Crystal; Symmetry; Method; Heat of formation [eV atom⁻¹]
Sn3Si4C5Ge2; Cm, #8; GGA-PBEsol; 0.37